First-principles data

HSE06 hybrid DFT run on interstitial Ga near the interface of amorphous HfO2 on amorphous InGaZn4O7, 5.0 Å into the amorphous HfO2 from interface 1, bonded to 6 O at charge +3 (remark: one site in one model; shallow levels aren't counted) finished: charge state stable throughout the band gap of amorphous InGaZn4O7 = 3 e